DFT results

r2SCAN meta-GGA gives the (130) facet of titanium aluminum oxide (Ti3AlO) (Cmcm, #63) (terminated by Al over 3 Ti) a Δz of surface Al (positive away from the slab center) of 0.06 Å.

r²SCAN+U predicts that the (010) facet of F2La2NiO3 (Cccm, #66) (terminated by half a plane of O over F) has a Δz of surface O (positive away from the slab center) of -0.27 Å.

r2SCAN meta-GGA predicts that the (100) facet of yttrium copper sulfide (YCuS2) (Pnma, #62) (terminated by S over Y) has a Δz of surface S (positive away from the slab center) of 0.02 Å.

r2SCAN meta-GGA predicts that the (001) facet of silver bismuth oxide (Ag4Bi2O5) (Pnna, #52) (terminated by Bi2O2 over Ag (out of AgO), O (out of AgO) and 2 O) has a Δz of surface Bi (positive away from the slab center) of 0.03 Å and a Δz of surface O (positive away from the slab center) of -0.08 Å.

r²SCAN+U predicts that the (001) surface of Sr2MnTeO6 (I4/m) (ending in half a plane of Sr over O) has a Δz of surface Sr (positive away from the slab center) of -0.43 Å.

r2SCAN meta-GGA predicts that the (11-20) facet of SSe4Zn5 (R3m, #160) (terminated by SSe4Zn5 over SSe4Zn5) has a Δz of surface Se (positive away from the slab center) of 0.22 Å and a Δz of surface S (positive away from the slab center) of -0.13 Å.

r2SCAN meta-GGA gives the (101) facet of Y-Co-Zn compound Y6Co2Zn (Immm, #71) (terminated by half a plane of Zn over YCo) a Δz of surface Zn (positive away from the slab center) of -0.56 Å.

r2SCAN meta-GGA gives the (10-1) facet of cesium bis(fluorosulfonyl)amide (P2_1/c, #14) (terminated by O over N) a Δz of surface O (positive away from the slab center) of -0.23 Å.

r²SCAN+U predicts that the (001) facet of MnO11P3Sr2 (P2_1/c, #14) (terminated by half a plane of O over half a plane of O and P) has a Δz of surface O (positive away from the slab center) of -0.18 Å.

r2SCAN meta-GGA gives the (111) facet of β-brass (CuZn) (Pm-3m, #221) (terminated by half a plane of Zn over Cu) a Δz of surface Zn (positive away from the slab center) of -0.27 Å.

r2SCAN meta-GGA gives the (0001) facet of Gd2Co7-type La2Ni7 (terminated by half a plane of Ni over La) a Δz of surface Ni (positive away from the slab center) of -0.33 Å.

r2SCAN meta-GGA gives the (101) facet of La3NS3 (Pnma, #62) (terminated by S (out of LaS2) over LaS (out of LaS2) and La) a Δz of surface S (positive away from the slab center) of 0.07 Å.

r²SCAN+rVV10 gives the (0001) facet of cesium indium bromide (Cs3In2Br9) (P6_3/mmc, #194) (terminated by Cs over 3 Br) a Δz of surface Cs (positive away from the slab center) of -0.26 Å.

r²SCAN+rVV10 predicts that the (100) surface of BaAg2Te2 (Pnma) (ending in Ba over Te) has a Δz of surface Ba (positive away from the slab center) of -1.06 Å.

r2SCAN meta-GGA gives the (101) surface of ZrGeSb (P4/nmm) (ending in Sb over Ge) a Δz of surface Sb (positive away from the slab center) of -0.06 Å.

r2SCAN meta-GGA predicts that the (111) facet of scandium tin boride (Sc3SnB) (Pm-3m, #221) (terminated by half a plane of B over Sc3Sn) has a Δz of surface B (positive away from the slab center) of -0.07 Å.

r2SCAN meta-GGA gives the (101) facet of Ba-Mg-Pt compound BaMg2Pt2 (I4/mmm, #139) (terminated by half a plane of Ba over Mg) a Δz of surface Ba (positive away from the slab center) of -0.17 Å.

r2SCAN meta-GGA gives the (101) facet of B2C2Dy (P4/mbm, #127) (terminated by half a plane of Dy over BC) a Δz of surface Dy (positive away from the slab center) of -0.19 Å.

r2SCAN meta-GGA predicts that the (001) surface of Sc2CoAl4Ge2 (I4/mmm) (ending in Sc over Ge) has a Δz of surface Sc (positive away from the slab center) of -0.15 Å.

r2SCAN meta-GGA predicts that the (10-1) facet of calcium aluminum arsenide (Ca3Al2As4) (C2/c, #15) (terminated by Al over CaAs) has a Δz of surface Al (positive away from the slab center) of -0.68 Å.

r2SCAN meta-GGA predicts that the (11-1) facet of lanthanum copper sulfide (La2CuS4) (P2_1/c, #14) (terminated by S over Cu (out of CuS), S (out of CuS), S, La, S, La and S) has a Δz of surface S (positive away from the slab center) of -0.76 Å.

r2SCAN meta-GGA gives the (100) facet of titanium rhodium antimonide (Ti5RhSb2) (I4/mcm, #140) (terminated by Ti over Sb) a Δz of surface Ti (positive away from the slab center) of -0.29 Å.

r2SCAN meta-GGA gives the (101) facet of barium magnesium fluoride (BaMg2F6) (P4/mmm, #123) (terminated by half a plane of F over F and MgF) a Δz of surface F (positive away from the slab center) of -0.15 Å.

r2SCAN meta-GGA predicts that the (111) facet of antiperovskite tetracobalt nitride (terminated by half a plane of N over 4 Co) has a Δz of surface N (positive away from the slab center) of -0.01 Å.

r2SCAN meta-GGA predicts that the (111) surface of V3Sn (Pm-3n) (ending in half a plane of Sn over 3 V) has a Δz of surface Sn (positive away from the slab center) of -0.04 Å.

r2SCAN meta-GGA gives the (100) facet of Ag2S3Si (P2_1/c, #14) (terminated by Ag over S) a Δz of surface Ag (positive away from the slab center) of -0.79 Å.

r²SCAN+rVV10 predicts that the (001) facet of yttrium rhodium telluride (Y6RhTe2) (Pnma, #62) (terminated by Te over Y and Y) has a Δz of surface Te (positive away from the slab center) of -0.06 Å.

r2SCAN meta-GGA predicts that the (101) facet of terbium chromate(V) (I4_1/amd, #141) (terminated by O over CrO and O) has a Δz of surface O (positive away from the slab center) of -0.06 Å.

r2SCAN meta-GGA predicts that the (01-12) facet of Sr-Pt-Al compound SrPt2Al (R-3m, #166) (terminated by Pt2Al over Sr) has a Δz of surface Al (positive away from the slab center) of -0.02 Å and a Δz of surface Pt (positive away from the slab center) of -0.27 Å.

r2SCAN meta-GGA gives the (001) facet of strontium rhodium fluoride (Sr2RhF7) (P2_1/c, #14) (terminated by Sr over F, F and F) a Δz of surface Sr (positive away from the slab center) of -0.26 Å.

r2SCAN meta-GGA gives the (10-10) facet of As2SiTi6 (P-62m, #189) (terminated by Ti over As) a Δz of surface Ti (positive away from the slab center) of -0.25 Å.

r2SCAN meta-GGA predicts that the (100) surface of CuCd2(PO4)2 (P-1) (ending in half a plane of Cu over O) has a Δz of surface Cu (positive away from the slab center) of -0.92 Å.